DFT results

We ran r2SCAN + SOC on olivine Mg₂SiO₄ and found that its electronic band gap at the r2SCAN+SOC level is 5.66 eV. As measured, it has a band gap of 7.8 eV (forsterite).